## Ru(0001) with 1.0×10¹⁴ F/cm² on its terrace, etch step *RuOF2 + *F → RuOF3(g) (the Ru is an adatom, and takes F from the terrace), 1.01 nm² cell
rev-vdW-DF2//r2SCAN+rVV10 results
remark: not checked against measurements
ΔE to the adsorbed final state, prior to desorption: 0.53 eV
energy of reaction forming the adsorbed product, lowest-energy structure found: 0.25 eV

## α-cristobalite SiO2(101) with 4.9 Si-H per nm², reaction HfCl4 → HfCl3* + Cl* (opening one of the surface's Si-O bonds), 1.63 nm² cell
ωB97M-V//r2SCAN+rVV10 results
remark: not checked against measurements
ΔE_rxn (separated reactants → adsorbed products): 0.57 eV

## bare W(110), reaction MoO2Cl2 → MoO2Cl* + Cl* at a full inhibitor layer of butanal (bound by butanal → C4H7O* + ½ H2; 4.0 per nm²), less one molecule per cell,, 1.48 nm² cell
optB88-vdW//r2SCAN+rVV10 results
remark: not checked against measurements
ΔE_rxn (separated reactants → adsorbed products): -3.64 eV

## elementary step IrH(CO)3* + * → IrH(CO)2* + CO* on Ir(111)
RPBE//rev-vdW-DF2 results
remark: this method puts whole depositions too far uphill
surface reaction energy ΔE, each adsorbate in its own cell: -0.57 eV

## CHNH2* → CHNH* + H* on the Al-terminated Al3Ti(110) surface
RPBE//rev-vdW-DF2 results
remark: not checked against measurements
surface reaction energy ΔE, each adsorbate in its own cell: -0.08 eV

## bare Mo(110) surface, reaction Si(NCO)4 → Si(NCO)3* + NCO*, 1.12 nm² cell
rev-vdW-DF2//r2SCAN+rVV10 results
remark: not checked against measurements
ΔE_rxn (separated reactants → adsorbed products): -4.56 eV

## a-SiN:H with 20 at.% H (Si44N62H26 model), reaction Si-N + H2O → Si-OH + H-N of one molecule with one Si-N bond, at one 1.79 Å bond picked for a low transition state and for a low product, with the attacked Si bonded to 1 H and 3 N, and the leaving N to 1 H and 2 Si at angles of 109° and 136° to the bond
rev-vdW-DF2 on r2SCAN+rVV10 geometries results
remark: the same calculation in r2SCAN+rVV10 missed its lab check on reaction energies; the glass is a bond-switching model; includes a lasting rearrangement of the glass
energy of the product minus that of the free molecule plus the empty glass: -1.27 eV

## bare Cu(111) surface, reaction Ru(dmbd)(CO)3 → Ru(dmbd)(CO)2* + CO* (Ru(dmbd)(CO)3 = tricarbonyl(2,3-dimethylbutadiene)ruthenium) at a full inhibitor layer of acetylacetone (enol) (bound by Hacac → C5H7O2* + ½ H2; 2.7 per nm²), less one molecule per cell,, 1.48 nm² cell
rev-vdW-DF2//r2SCAN+rVV10 results
remark: not checked against measurements; the inhibitors move aside, over an unknown barrier
ΔE_rxn (separated reactants → adsorbed products): -0.87 eV

## monoclinic HfO2(-111) with hydroxyl coverages of 2.3 OH/nm² (terminal) and 2.3 OH/nm² (bridging), reaction O-Hf(C5H5)(NMe2)2* + O3 → O-Hf(C5H5)(NMe2)(NMeCH2-OOOH)* (oxidant's insertion; following O-H* + HfCp(NMe2)3 → O-Hf(C5H5)(NMe2)2* + HNMe2; the grafted Hf is bonded to two O of the surface), 1.31 nm² cell
HSE06-D3(BJ)//r2SCAN+rVV10 results
remark: not checked against measurements
reaction energy ΔE, separated reactants → product: -2.19 eV
reaction energy ΔE, separated reactants → product, at the most favorable site found: -2.50 eV

## decomposition of chemisorbed or physisorbed SiHCl to surface-bound SiCl and H on Ni/Si-terminated NiSi(111)
rev-vdW-DF2 results
remark: not checked against measurements
surface reaction energy ΔE, each adsorbate in its own cell: -0.83 eV

## cleavage of SiH2CH3* into CH3* and SiH2* on PtSi(011) terminated by Si (axis convention b < a < c)
RPBE//rev-vdW-DF2 results
remark: not checked against measurements
surface reaction energy ΔE, each adsorbate in its own cell: -0.16 eV

## B–Cl bond cleavage in adsorbed BCl on Rh(211), leaving B* and Cl*
optB88-vdW//rev-vdW-DF2 results
remark: not checked against measurements
surface reaction energy ΔE, each adsorbate in its own cell: -0.54 eV

## formation of CH3* and CH2* from C2H5* on (10-11)-oriented hexagonal MoSi2 with a terminating Si layer
r2SCAN+rVV10//rev-vdW-DF2 results
remark: not checked against measurements
surface reaction energy ΔE, each adsorbate in its own cell: -0.37 eV

## bare C54-TiSi2(001), reaction RuCp2 → C10H9Ru* + H* (by C-H scission, with further changes of bonds; RuCp2 = bis(cyclopentadienyl)ruthenium), 1.57 nm² cell
RPBE//r2SCAN+rVV10 results
remark: not checked against measurements; other bonds change too; the slab has a lower form
ΔE_r for forming the adsorbed products from the non-interacting reactants, with the surface annealed: -0.99 eV

## reaction Ti(N(CH3)2)Cp(NH)* → Ti(HN(CH3)2)CpN* on N/Ti-terminated TiN(100)
rev-vdW-DF2 results
remark: this method puts whole depositions too far uphill
surface reaction energy ΔE, each adsorbate in its own cell: 1.60 eV

## amorphous Si3N4 with 4.3 NH2 and 4.3 NH per nm², reaction N-H* + Ru(PhEt)(Et-chd) → N-Ru(PhEt)(Et-chd·H)* (Ru(PhEt)(Et-chd) = (1-ethyl-1,4-cyclohexadiene)(ethylbenzene)ruthenium), 1.16 nm² cell
HSE06-D3(BJ)//r2SCAN+rVV10 results
remark: not checked against measurements; its edge-sharing tetrahedra may be unusually reactive; one patch of a glass that a learned potential made; the path runs on past a lower product; the slab has a lower form
ΔE_rxn (separated reactants → adsorbed products): 0.69 eV

## bare Si(001)-2×1 surface, reaction SbH3(g) → SbH2* + H* (dissociative adsorption) at neighbouring atoms of two dimers in one row (bare Ge and bare Ge), 2.36 nm² cell
r2SCAN+rVV10 results
remark: not checked against measurements
reaction energy ΔE, separated reactants → product: -1.94 eV

## a-Al2O3 (7.2 OH/nm²), reaction O-[C4H12NSi]* + HfCl4 → O-HfCl3* + [C4H12NSi]Cl at a full inhibitor layer of bis(dimethylamino)dimethylsilane (bound by SiMe2(NMe2)2 + H* → SiC4H12N* + C2H7N; 1.8 per nm²), 1.11 nm² cell
optB88-vdW//r2SCAN+rVV10 results
remark: not checked against measurements; one patch of a glass that a learned potential made; the slab has a lower form
ΔE_rxn (separated reactants → adsorbed products): -0.33 eV

## the reaction AlI2* → AlI* + I* on Al-terminated γ-TiAl(110)
r2SCAN+rVV10//rev-vdW-DF2 results
remark: this method puts whole depositions too far uphill; the slab's lower magnetic state isn't used
surface reaction energy ΔE, each adsorbate in its own cell: 0.19 eV

## the reaction Ir(Me-amd)* → Ir(CH3NC(CH3)NCH2)* + H* on Al/Ir-terminated IrAl(110), Me-amd: N,N'-dimethylacetamidinate
rev-vdW-DF2 results
remark: this method puts whole depositions too far uphill
surface reaction energy ΔE, each adsorbate in its own cell: -0.33 eV

## reaction TaH2(Cp)* → TaH2* + (Cp)* on N-terminated ε-TaN(10-11)
rev-vdW-DF2 results
remark: this method puts whole depositions too far uphill
surface reaction energy ΔE, each adsorbate in its own cell: 1.04 eV

## hydroxylated monoclinic ZrO2 (-111) surface with a bridging OH density of 4.5 nm⁻², reaction [C4H8O]H* + Ru(EtCp)2 → [C4H8O]Ru(EtCp)* + EtCpH (Ru(EtCp)2 = bis(ethylcyclopentadienyl)ruthenium) at a full inhibitor layer of butanal (bound by butanal + H* → C4H9O*; 3.0 per nm²), less one molecule per cell,, 1.33 nm² cell
ωB97M-V//r2SCAN+rVV10 results
remark: not checked against measurements
ΔE_rxn (separated reactants → adsorbed products): 1.27 eV

## reaction Co(CH3CH(CH3)NCHCNCH(CH3)CH3)* → Co* + CH3CH(CH3)NCHCNCH(CH3)CH3* on Co/Si-terminated CoSi(100)
RPBE//rev-vdW-DF2 results
remark: this method puts whole depositions too far uphill
surface reaction energy ΔE, each adsorbate in its own cell: 0.45 eV

## reaction Mo(CO)* → Mo* + CO* on Mo/N-terminated β-Mo2N(001)
optB88-vdW//rev-vdW-DF2 results
remark: this method puts whole depositions too far uphill
surface reaction energy ΔE, each adsorbate in its own cell: 0.16 eV